DFT results

Pd2Pt2Sn [C2/m] by r2SCAN meta-GGA => per-atom electron population of the occupied Sn(5p) states 2.6, centre of gravity of the occupied Sn 5p states with respect to the Fermi energy -4.60 eV
cubic UOs2Zn20 [Fd-3m, no. 227] by r2SCAN meta-GGA => V/N 15.3 Å^3/atom
monoclinic CaPbSiO5 [C2/c, no. 15] by HSE06 hybrid DFT => calculated minimum direct band gap 3.53 eV, calculated electronic band gap Eg with SOC included 3.34 eV, calculated lowest direct bandgap including spin-orbit interaction 3.55 eV
Y2MgIn9 [P4/mmm] by r2SCAN meta-GGA => average partial charge on yttrium by Bader partitioning 1.47 e, average partial charge on magnesium by Bader partitioning 1.50 e, average partial charge on indium by Bader partitioning -0.49 e
monoclinic MgSn(PO4)2 [C2/m, no. 12] by r2SCAN meta-GGA => Pugh's ratio B/G 1.35, longitudinal sound velocity vL 6.62 km/s, vt 4.04 km/s, average elastic wave velocity vm 4.46 km/s, Debye temperature 590 K, minimum lattice thermal conductivity 1.6 W/mK
monoclinic KSrCuH4 [P2_1/m, no. 11] by r2SCAN meta-GGA => elastic constant C46 -2.6 GPa
orthorhombic CaRu2GeN [Cmcm, no. 63] by r2SCAN meta-GGA => electric field gradient (EFG) Vzz at calcium nuclei -0.47 ×10²¹ V/m², Ca-site field-gradient asymmetry parameter 0.22, modulus of the calcium nuclear quadrupole coupling e²Qq/h 0.467 MHz, position of the highest-frequency peak in the calcium NQR spectrum 0.100 MHz, electric field gradient (EFG) Vzz at ruthenium nuclei 8.67 ×10²¹ V/m², Ru-site field-gradient asymmetry parameter 0.91
orthorhombic Nb5Rh [Cmmm, no. 65] by r2SCAN meta-GGA => compression modulus 196 GPa
tetragonal Sr2MgGa3Ge4 [P-4m2, no. 115] by r2SCAN meta-GGA => Fermi-level DOS projected onto Sr 4d orbitals (per eV per Sr atom) 0.16, Fermi-level DOS projected onto Ga 4s orbitals (per eV per Ga atom) 0.10, Fermi-level DOS projected onto Ga 4p orbitals (per eV per Ga atom) 0.19, Fermi-level DOS projected onto Ge 4s orbitals (per eV per Ge atom) 0.060, Fermi-level DOS projected onto Ge 4p orbitals (per eV per Ge atom) 0.22
monoclinic Au(AsF6)F [P2_1/c, no. 14] by r2SCAN+rVV10 => shortest As–F bond length 1.70 Å, shortest Au–F bond length 2.06 Å
orthorhombic BaVO3Cl [Pnma, no. 62] by r2SCAN shifted to the HSE06 gap => refractive index along the a axis at 589 nm 1.98, real part of the refractive index for E ∥ b at 589 nm 2.12, refractive index n in the crystallographic c direction at λ = 589 nm 2.03
triclinic SiAsS [P-1, no. 2] by r2SCAN+rVV10 => elastic constant C44 2.6 GPa, elastic constant C55 13.7 GPa, elastic constant C66 34.3 GPa, elastic constant C14 -3.3 GPa, elastic constant C15 -0.2 GPa, elastic constant C16 -0.8 GPa
triclinic C12H14FeN4O6 [P-1, no. 2] by r2SCAN+rVV10 shifted to the HSE06 gap => long-wavelength refractive index 1.87, ion-clamped dielectric constant 3.48, optical birefringence (λ → ∞) 0.655, birefringence at 589 nm 0.658, threshold energy for direct absorption of 1 per micrometer 1.78 eV, calculated onset–gap separation (E_onset − E_gap) 0.00 eV
tetragonal Rb2TcI4Br2 [I4/mmm, no. 139] by r2SCAN+rVV10 => spacing between the uppermost valence band and the next one of like spin 0.24 eV
tetragonal V3O6(AsO4) [P-4m2, no. 115] by r2SCAN+rVV10 => calculated minimum direct band gap 1.85 eV
orthorhombic C8H8Cl2N4Zn [Ccce, no. 68] by r2SCAN+rVV10 => electric field gradient (EFG) Vzz at zinc nuclei 0.71 ×10²¹ V/m², Zn-site field-gradient asymmetry parameter 0.12, modulus of the zinc nuclear quadrupole coupling e²Qq/h 2.09 MHz, position of the highest-frequency peak in the zinc NQR spectrum 0.625 MHz, electric field gradient (EFG) Vzz at nitrogen nuclei -8.18 ×10²¹ V/m², N-site field-gradient asymmetry parameter 0.48
AcTeCl [P4/nmm] by r2SCAN+rVV10 shifted to the HSE06 gap => calculated onset–gap separation (E_onset − E_gap) 0.62 eV, threshold energy for direct absorption of 10 per micrometer 3.63 eV, α at 589 nm (direct transitions only) 0.66 per μm, ideal solar cell efficiency η (thickness L = 0.5 μm, direct absorption) 14.4 %
tetragonal Ca2Ni4Ga3Sn [P-4m2, no. 115] by r2SCAN meta-GGA => ρλ product along the least favorable axis 25.7 ×10⁻¹⁶ Ω m²
monoclinic TlGdSiSe4 [P2_1, no. 4] by r2SCAN+rVV10 => formation enthalpy -1.15 eV/atom
Ag5S [Cmmm] by r2SCAN meta-GGA => average partial charge on silver by Bader partitioning 0.14 e, average partial charge on sulfur by Bader partitioning -0.72 e
cubic AuTi4S8 [F-43m, no. 216] by r2SCAN meta-GGA => average Bader volume per Au atom 23.1 Å^3, average Bader volume per Ti atom 9.1 Å^3, average Bader volume per S atom 24.8 Å^3
orthorhombic Ta3NiC [Cmcm, no. 63] by r2SCAN meta-GGA => absorptive part of the interband relative permittivity at 3 eV 14, absorptive part of the interband relative permittivity at 5 eV 12
monoclinic BiZnF5 [P2_1/c, no. 14] by HSE06 hybrid DFT => calculated minimum direct band gap 6.11 eV, calculated electronic band gap Eg with SOC included 5.48 eV, calculated lowest direct bandgap including spin-orbit interaction 5.65 eV
trigonal Ca3Mn2Cu2P4 [P-3m1, no. 164] by r2SCAN meta-GGA => shortest Cu–P bond length 2.32 Å, shortest Mn–P bond length 2.44 Å, shortest Ca–P bond length 2.95 Å
tetragonal SrAuZnGa2 [I-4m2, no. 119] by r2SCAN meta-GGA => ρλ product along the least favorable axis 12.8 ×10⁻¹⁶ Ω m²
Tb5Au2Sb [I4/mcm] by r2SCAN meta-GGA => absorptive part of the interband relative permittivity at 3 eV 7.6, absorptive part of the interband relative permittivity at 5 eV 7.5
monoclinic Cd3In2Br8 [C2/m, no. 12] by r2SCAN+rVV10 => calculated electronic band gap 2.57 eV
orthorhombic indium niobate [Cmmm, no. 65] by HSE06 hybrid DFT => calculated minimum direct band gap 3.58 eV, calculated electronic band gap Eg with SOC included 3.58 eV
tetragonal Co3CrN4 [I-42m, no. 121] by r2SCAN meta-GGA => Js 0.15 T, DOS spin polarization at EF 2 %
MgHfRhCu [F-43m] by r2SCAN meta-GGA => absorptive part of the interband relative permittivity at 3 eV 14, absorptive part of the interband relative permittivity at 5 eV 11
monoclinic BaInAmO4 [P2_1/c, no. 14] by r2SCAN meta-GGA => magnitude of ms(Am) with SOC 5.09 μB, total spin magnetic moment with spin-orbit coupling 5.83 μB per formula unit
tetragonal Sr2Pt7ZnP3 [I-4m2, no. 119] by r2SCAN meta-GGA => compression modulus 153 GPa